Crystal, Case, Method, Minimum Ga–In distance reached in the cell [angstrom], Closest approach between any two indium atoms in the cell [angstrom]
InGaAs2, "recoiling As atom, CuAu-type ordered zinc blende, 2 Ga + 2 In nearest neighbours, 144-atom supercell, 0 K, PKA ≈3° from [1-11] and 5° from the nearest bond, impact parameter 0.2 Å to the Ga atom 2.5 Å ahead along the path, single trajectory at E_PKA = 9.95 eV", r2SCAN molecular dynamics, 2.63, 3.47